Simulation summary

Formula	Symmetry	System	Theory	Result
FeO4Sb	I41md	(001) plane strained biaxially by -1.2%	PBEsol+DMFT	largest persistent d-electron local moment in the paramagnet 4.703 μ_B; largest instantaneous d-shell moment m_inst 4.731 μ_B
FePdNi6	P4/mmm	-	DFT (r2SCAN)	elastic constant C13 173.5 GPa; elastic constant C33 276.3 GPa; elastic constant C44 130.0 GPa; maximum local spin moment 3.184 μ_B; orbital magnetic moment μ_L of the most magnetic species 0.049 μ_B; Poisson's ratio (Voigt–Reuss–Hill average) 0.307
Mn2Ni2PdPt	P4/mmm	external pressure of 6 GPa	PBEsol+DMFT	largest persistent d-electron local moment in the paramagnet 3.627 μ_B; largest instantaneous d-shell moment m_inst 3.765 μ_B
NPV3	I4/mcm	-	DFT (r2SCAN)	formation enthalpy -0.93 eV/atom